Task: estimate the DFT-r2SCAN result for HfMoN2 (C2/m, No. 12).
Answer: mean distance from the Mo site to its 6 nearest neighbours 2.196 Å